compound; space group; system; theory; remark; result
solid Ga2(tmeda)(Me)6; -; molecular crystal, space group P21/c, 2 formula units per primitive cell; r2SCAN+rVV10//rev-vdW-DF2; "the same calculation in rev-vdW-DF2 missed its lab check on differences between like compounds; melting and decomposition are ignored; a very soft mode may overstate the entropy and pressure"; "log10 of the vapor pressure in Pa (50 °C) -1.3; log10 of the vapor pressure in Pa (100 °C) 1.3"
reaction in which H2O2 in water oxidizes the germanium–tin bond of the GeSn model cluster GeH2(OH)-SnH3; -; 3 additional explicit water molecules, 1 M etchant, stepwise oxidation; PBE0-D3(BJ)/SMD//B3LYP-D4; this method missed its lab check; "Gibbs energy barrier at 25 °C (largest rise from the reactants or any minimum reached first) 120.2 kJ/mol; log10 of the Eyring rate per bond in s⁻¹ (25 °C, 1 mol/L of etchant) -8.3"
amorphous ternary oxide containing gallium and zinc in a mole ratio of 2 to 1; -; O atom (neighbours Ga at 1.85 Å (which has 5 O), Ga at 1.94 Å (5 O), Ga at 1.97 Å (5 O)), pristine structure from quench run 2, 1 eV line broadening, absolute energy scale set by the measured peak of ZnO; r2SCAN with half a core hole; "such values missed their lab check; a learned potential made the glass"; "onset of the O K-edge absorption (where the cross-section reaches 0.25 Mb) 532.55 eV; centroid of the O K-edge absorption (over 528 to 548 eV) 539.37 eV; peak energy of the O K-edge absorption (1st of 3 peaks) 534.6 eV; peak energy of the O K-edge absorption (2nd of 3 peaks) 539.9 eV; peak energy of the O K-edge absorption (3rd of 3 peaks) 542.6 eV"
elementary step Ir(C2H5)(CO)3* + * → Ir(CO)3* + C2H5* on Ir(111); -; -; harmonic transition-state theory on optB88-vdW//rev-vdW-DF2; the same calculation in rev-vdW-DF2 missed its lab check on barriers; log10 of the backward rate constant in s⁻¹ (300 °C, per site at unit coverages) 0.6
ZnTe; F-43m; vacancy of Zn, net spin 1 μB at charge -1 and 0 μB at charge -2; DD-r2SCAN; -; "transition level above valence band (-1/-2) 0.55 eV; transition level below conduction band (-1/-2) 1.94 eV"
dissociative ionization of gaseous WF5(NiPr2) into WF4(NiPr2) + F⁺ + 2 e⁻ by electron impact; -; -; r2SCAN-D4//ωB97X-D3(BJ); not checked against measurements; thermochemical threshold energy at 0 K 22.31 eV
amorphous ternary oxide containing gallium and zinc in a mole ratio of 1 to 2; -; "Ga atom (neighbours O at 1.84, 1.88 and 1.91 Å; H at 1.54 Å; nearest metal Zn at 2.79 Å; 1.54 Å from the defect) at an O vacancy holding one H (charge -1; as H on metal; the missing O was bonded to 3 Ga; nearest metals Ga at 1.5 Å, Ga at 1.9 Å, Ga at 2.0 Å, Zn at 2.5 Å and Zn at 3.4 Å)"; HSE06 on r2SCAN geometries; "such values missed their lab check; a learned potential made the glass; it may ionize in a larger cell; metals trap two of the electrons, and in HSE06 such forms are almost never as stable as charge +1"; "quadrupole coupling C_Q of ⁷¹Ga -29.0 MHz; field-gradient asymmetry η 0.20"
O segregated to the coincidence interface between Cu(111) and Mo(110); -; 1.11 nm² of interface per solute atom, supercell with 10:8 surface cells, rotation angle 5.3°, in-plane strains in Mo of 0.3% and -1.7%; PBEsol; "the same calculation in r2SCAN missed its lab check; an idealized interface, with no sites tried inside the Mo; the conductor would break within itself first"; Rice-Wang change in the work of separation per solute atom (negative if embrittling) (solute on the Cu fracture surface) -0.34 eV
TaC; Fm-3m; Ta-site Nb; RPBE on r2SCAN geometries; not checked against measurements; solution energy (against bulk Nb and bulk Ta) 0.05 eV
cubic Y2O3; Ia-3; Hf on Y's site next to a vacancy of O, charge 0, spin 1/2, on the Y site with 6 O at a mean 2.28 Å, about C1 symmetry, nucleus: O with 4 Y at 2.24 to 2.31 Å, 4.46 Å from the atom with the most spin; HSE06; -; "principal ¹⁷O hyperfine value (smallest in size) -5.57 MHz; principal ¹⁷O hyperfine value (middle in size) -5.64 MHz; principal ¹⁷O hyperfine value (largest in size) -11.1 MHz; core-polarization part of the isotropic ¹⁷O hyperfine coupling 1.13 MHz"
HfZrO4; Pc; Mg on Hf's site next to a vacancy of O, polar orthorhombic phase, Hf and Zr in alternate (001) planes, charge +1, spin 1/2, on the O site with 2 Hf and 1 Zr at a mean 2.11 Å, about C1 symmetry, nucleus: O with 1 Mg at 2.06 Å, 2 Zr at 2.10 to 2.23 Å and 1 Hf at 2.21 Å, 2.84 Å from the atom with the most spin; r2SCAN on HSE06 geometries; "this charge is never the stable one; in a test radical the isotropic part was over 25% off the all-electron value"; "isotropic ¹⁷O hyperfine coupling a -5.42 MHz; axial ¹⁷O hyperfine coupling b (A∥ = a + 2b) -4.90 MHz"
dissociation of Ni(CO)4* into Ni(CO)3* and CO* on the Si-terminated NiSi2(111) slab precovered by N(CH3)2 at 2.6 per nm²; -; periodic surface cell of 1.15 square nanometres; harmonic transition-state theory on r2SCAN+rVV10//rev-vdW-DF2; "the same calculation in rev-vdW-DF2 missed its lab check on clean surfaces' barriers; may be too fast, as any rise to the separated fragments isn't counted"; log10 of the reaction probability per collision from the gas (300 °C, if the layer doesn't block it) -7.6
amorphous In-Ga-Zn-O (In:Ga:Zn = 2:1:3); -; "Zn atom (bonded to 4 O; to 5 O without the defect; 3.02 Å from the defect) at an O vacancy (charge +2; the missing O was bonded to 2 In and 2 Zn; nearest metals In at 2.3 Å, In at 2.6 Å, Zn at 2.7 Å, Zn at 3.0 Å and Zn at 3.1 Å)"; HSE06 on r2SCAN geometries; "such values missed their lab check; a learned potential made the glass"; quadrupole coupling C_Q of ⁶⁷Zn -16.7 MHz
amorphous ternary oxide containing indium and zinc in a mole ratio of 2 to 1; -; O atom (bonded to 3 In at 2.08 to 2.18 Å), quenched, defect-free, sample ID 8; LAK on r2SCAN geometries; "such values missed their lab check; a learned potential made the glass"; quadrupole coupling C_Q of ¹⁷O 2.83 MHz
clean GaN(10-10) slab; -; "Al atom (in C4H10AlO; bonded to O and C, and to 2 N and Ga of the surface) of reacted AlMe2(OiPr) (split into C4H10AlO (on Ga and N) and CH3 (on Ga)), at a coverage of 1.01/nm²"; HSE06 ΔSCF on r2SCAN+rVV10 geometries; "its lab check passed, but had no case like this; its calibration, in a metal, may not carry over; other products may be lower"; core-level Al 2p3/2 binding energy (from the vacuum level of the adsorbate-free surface, calibrated to one measured line) 78.83 eV
clean (110)-oriented AlAs surface; -; reaction N (adatom) + As (top layer) → N (top layer) + As (adatom) (incorporation of an adatom), 1.36 nm² simulation cell; r2SCAN+rVV10; includes a rearrangement of the surface; mean length of the N atom's bonds to the host (in the top layer) 1.82 Å
a-Al2O3 on (-201)-oriented β-Ga2O3; -; "O atom (bonded to 1 H at 0.96 Å and 3 Ga at 2.02 to 2.10 Å; bonded to the added H; 1.4 Å into the β-Ga2O3 from the interface) at an O vacancy with added 2 H (charge +2; 0.6 Å into the amorphous Al2O3 from the interface) in a stack"; PBEsol ΔSCF on HSE06 geometries; "atoms' shifts narrowly missed their lab check; one small model of the interface; the glass has partly ordered; atoms move off their sites"; "core-level O 1s binding-energy shift (relative to the same atom without the defect) 1.74 eV; initial-state part of the O 1s shift (relative to the same atom without the defect) 1.24 eV; final-state (screening) part of the O 1s shift (relative to the same atom without the defect) 0.50 eV"
ZrSiO4; I41/amd; complex of O-site F and H at an interstitial site, charge -1, spin 1/2, about C1 symmetry, nucleus: Zr with 7 O at 2.19 to 2.35 Å and 1 F at 2.30 Å, with the most spin; PBEsol on HSE06 geometries; not checked against measurements; quadrupole coupling eQVzz/h of ⁹¹Zr -32.9 MHz
4H-SiC; P63mc; Si vacancy, 4H polytype, quasicubic silicon site, +2 charge state; PBEsol (partly with r2SCAN force constants) + T-matrix; "not checked against measurements; the defect's scattering is probably a little low; a charged defect's resonance can depend on the cell's size; the change in the bonds probably reaches beyond the atoms calculated; rough, as its electronic state depends on the k-points; a lower structure may have been missed; this charge state may not be the stable one; sensitive to a small gap between the defect's levels"; lowest resonant phonon-scattering frequency (sharp or broad, from the scattering phase shifts) 7.3 THz
IrO2; P42/mnm; Na diffusing by the vacancy mechanism, substituting for Ir, as a complex with a vacant Ir site; r2SCAN; a structure wasn't relaxed in its final electronic state; "Bader charge of Na (in the lowest state) 0.86 e; magnetic moment of Na (in the lowest state) 0 μB; relaxation volume (in the lowest state) -0.5 Å³; shortest Na-O distance (in the lowest state) 2.08 Å"
silicon vacancy (V_Si) in the vicinity of the Si(001)-HfO2 interface; -; depth 1.7 Å into Si measured from interface 1, the upper Si(001) face facing HfO2, site bonded to 4 Si, Fermi energy at the Si VBM, μ_Si referenced to Si; r2SCAN; "one site in one model; the defect moves or rebonds away from this site; includes a wider rearrangement of the stack; not converged with the cell's size; not checked against measurements"; formation energy (charge 0) 2.34 eV
clean InP(110) slab; -; "O atom (bonded to P of the surface; accepting an H bond from O) of reacted H2O2 (split into O (on P) and H2O (on In)), at a coverage of 0.68/nm²"; r2SCAN on r2SCAN+rVV10 geometries; other products may be lower; "Bader charge of O (ground state) -1.43 e; Bader charge of O (with the core hole, counting its charge) -0.85 e; adsorbate's gain of Bader electrons with the core hole (which overstates the charge transfer) 0.40"
beta-Si3N4; -; N-site S, site: N 2c (3-fold axis), charge state: -1, 1E20 defects/cc, w/o free-carrier scattering, directional avg.; PBEsol (partly with r2SCAN force constants) + T-matrix and Boltzmann transport; "the same calculation in r2SCAN missed its lab check on dopants that give free carriers; the defect's scattering is probably a little low; this method makes the pure crystal's conductivity far too high"; "lattice thermal conductivity at 300 K (free paths limited by boundaries to 20 nm) 16.0 W/(m K); lattice thermal conductivity at 300 K (free paths limited by boundaries to 100 nm) 30.5 W/(m K); lattice thermal conductivity at 300 K (free paths limited by boundaries to 1000 nm) 55.5 W/(m K)"
amorphous ternary oxide containing indium and gallium in a mole ratio of 1 to 2; -; "O atom (bonded to 1 In and 2 Ga; 2.54 Å from the defect) at an O vacancy holding two H (charge 0; as two H on metals; the missing O was bonded to 2 In and 1 Ga; nearest metals Ga at 1.9 Å, Ga at 2.7 Å, In at 2.9 Å, Ga at 3.2 Å and In at 3.3 Å)"; LAK on r2SCAN geometries; "such values missed their lab check; a learned potential made the glass"; quadrupole coupling C_Q of ¹⁷O 5.98 MHz
freestanding (111)-oriented Hf0.5Zr0.5O2 thin film 6 cation layers thick, cut from the ferroelectric orthorhombic Pca2_1 phase; -; polar axis c, Hf and Zr in alternate planes, with 1 × (OH⁻ added on the positive face and H⁺ added on the negative face), doped with 1 Ge for Hf per 45 Å² cell, dopants in the middle layers; r2SCAN+rVV10; "not checked against measurements; sensitive to the arrangement of H; the k-mesh can miss a band edge"; "ionisation energy (polarization's positive face) 6.59 eV; ionisation energy (polarization's negative face) 5.68 eV; electron affinity (polarization's positive face) 2.81 eV; electron affinity (polarization's negative face) 1.90 eV; calculated band gap (counting any surface states) 3.78 eV"
non-crystalline SiC hydrogenated to 42 at.% H (cell formula Si40C44H60); -; reaction Si-CH3 + HBr → Si-Br + CH4 of one molecule with one Si-CH3 bond, bond length 1.89 Å, site chosen for a low product, attacked atom Si (4 C), leaving atom C (3 H, 1 Si, at 104°, 109° and 122° to the bond); rev-vdW-DF2 on r2SCAN+rVV10 geometries; "the same calculation in r2SCAN+rVV10 missed its lab check on reaction energies; the glass is a bond-switching model"; reaction energy (from the free gas and the empty glass, with the by-product removed to the gas, negative if favourable) -1.31 eV
Al2MgO4 spinel; Fd-3m; Pt at an interstitial site; DD-RSH-CAM; "a lower state may be missing; a further charge may be stable; this method missed its lab check"; lowest stable charge -2 e
monoclinic ZrO2; P21/c; C at an interstitial site, M_tot = 1 μ_B at q = -3, M_tot = 0 μ_B at q = -4, metastable state at q = -3; HSE06; "one charge is never the lowest (negative U); the same atoms are lower as another defect; the host also self-traps holes; such values missed their lab check"; emission width at 0 K (hole capture at charge -4) 0.43 eV
TiC; Fm-3m; Cd migration by the vacancy mechanism, on C's site, paired with a vacancy of C; PBEsol on r2SCAN geometries; not checked against measurements; solute-vacancy binding energy (positive if they attract) 0.13 eV
N2H4* dissociation to 2 NH2* on the Mo(110) surface covered with 1.1 C6H6 per nm²; -; periodic surface cell of 1.75 square nanometres; harmonic transition-state theory on r2SCAN+rVV10//rev-vdW-DF2; the same calculation in rev-vdW-DF2 missed its lab check on clean surfaces' barriers; "log10 of the forward rate constant in s⁻¹ (200 °C) 8.6; log10 of the forward rate constant in s⁻¹ (300 °C) 9.5; log10 of the forward rate constant in s⁻¹ (400 °C) 10.1; log10 of the backward rate constant in s⁻¹ (300 °C, per site at unit coverages) -16.7"
a-HfO2 on monolayer WS2; -; "Hf atom (bonded to 6 O at 2.02 to 2.46 Å; 2.1 Å from the defect's centre; 2.0 Å into the amorphous HfO2 from the interface) at an O dangling bond (backed by one Hf) (charge -1; 2.0 Å into the amorphous HfO2 from the interface) in a stack"; PBEsol ΔSCF on HSE06+D3(BJ) geometries; "atoms' shifts narrowly missed their lab check; one small model of the interface; the frozen core made Hf's shifts 21% too large in test molecules"; "core-level Hf 4f binding-energy shift (relative to the same atom without the defect) -0.18 eV; initial-state part of the Hf 4f shift (relative to the same atom without the defect) -0.15 eV; final-state (screening) part of the Hf 4f shift (relative to the same atom without the defect) -0.03 eV"
amorphous Al2O3 with 7.2 OH per nm²; -; "surface Al atom (bonded to 3 O, and to O of the adsorbate; 1.5 Å below the adsorbate-free surface's top heavy atom) beside intact adsorbed Ti(OiPr)4, coverage 0.45 per nm²"; PBEsol ΔSCF on r2SCAN+rVV10 geometries; "its lab check passed, but had no case like this; one small patch, and a learned potential made the glass; the surface is metastable, as it has a lower form; a bond of the surface opens"; core-level Al 2p3/2 binding-energy shift (relative to the substrate's own line) 0.37 eV